{"formula": "ordered Mg0.4Zn0.6Se0.6Te0.2S0.2", "sg": "Cm, monoclinic", "xc": "LDA", "electron effective mass m* [m0]": 0.12}
{"formula": "ordered Sc0.25In0.5Ga0.25N", "sg": "C2/m, monoclinic", "case": "biaxial ε∥ = +3%, (010) plane", "xc": "DD-RSH-CAM", "calculated smallest direct gap [eV]": 1.782}
{"formula": "ordered CuIn0.5Ga0.5Se2", "sg": "I-4, tetragonal", "xc": "GAM", "average volume per atom [Å³/atom]": 25.6}
{"formula": "ordered CdS0.25Se0.5Te0.25", "sg": "I-42m, tetragonal", "xc": "r2SCAN", "a-axis lattice constant [angstrom]": 6.177, "lattice constant c [angstrom]": 12.32, "density [g/cc]": 5.421, "mean nearest-neighbor separation [angstrom]": 2.616, "mean Cd–neighbor distance (4 nearest neighbors) [angstrom]": 2.675}